When orthorhombic perovskite CaTiO3 is calculated with DFT-HSE06, the HSE06 lattice thermal conductivity in the a direction at room temperature from the phonon BTE is 3.21 W/m-K, the BTE-calculated LTC along the b axis at room temperature using HSE06 is 2.89 W/m-K, the lattice thermal conductivity along the c axis at room temperature (BTE, HSE06) is 2.94 W/m-K, the κ-weighted median phonon MFP (HSE06, BTE, 300 K) is 1.2 nm, the average isotopically pure lattice thermal conductivity at room temperature (BTE, HSE06) is 3.03 W/m-K and the proportion of heat-carrying phonon scattering due to 4-phonon interactions at room temperature (Peierls-Boltzmann equation, HSE06 hybrid functional) is 21.0 %. Measurements on it find a thermal conductivity of 0.0439 W/(cm K) (335.2 K).
We ran DFT-HSE06 on KMgP (P4/nmm) and found that its HSE06 lattice thermal conductivity in the a direction at room temperature from the phonon BTE is 5.61 W/m-K, its BTE-calculated LTC along the b axis at room temperature using HSE06 is 5.61 W/m-K, its lattice thermal conductivity along the c axis at room temperature (BTE, HSE06) is 2.05 W/m-K, its κ-weighted median phonon MFP (HSE06, BTE, 300 K) is 19.5 nm, its average isotopically pure lattice thermal conductivity at room temperature (BTE, HSE06) is 4.49 W/m-K and its proportion of heat-carrying phonon scattering due to 4-phonon interactions at room temperature (Peierls-Boltzmann equation, HSE06 hybrid functional) is 9.4 %.
When Zn2PN3 (Cmc21) is calculated with DFT-HSE06, the HSE06 lattice thermal conductivity in the a direction at room temperature from the phonon BTE is 29.17 W/m-K, the BTE-calculated LTC along the b axis at room temperature using HSE06 is 26.46 W/m-K, the lattice thermal conductivity along the c axis at room temperature (BTE, HSE06) is 32.44 W/m-K, the κ-weighted median phonon MFP (HSE06, BTE, 300 K) is 310.3 nm, the average isotopically pure lattice thermal conductivity at room temperature (BTE, HSE06) is 30.70 W/m-K and the proportion of heat-carrying phonon scattering due to 4-phonon interactions at room temperature (Peierls-Boltzmann equation, HSE06 hybrid functional) is 4.8 %.
When Sc4C3 (#220) is calculated with DFT-HSE06, the HSE06 lattice thermal conductivity in the a direction at room temperature from the phonon BTE is 11.75 W/m-K, the BTE-calculated LTC along the b axis at room temperature using HSE06 is 11.75 W/m-K, the lattice thermal conductivity along the c axis at room temperature (BTE, HSE06) is 11.75 W/m-K, the κ-weighted median phonon MFP (HSE06, BTE, 300 K) is 23.5 nm, the average isotopically pure lattice thermal conductivity at room temperature (BTE, HSE06) is 12.46 W/m-K and the proportion of heat-carrying phonon scattering due to 4-phonon interactions at room temperature (Peierls-Boltzmann equation, HSE06 hybrid functional) is 11.4 %.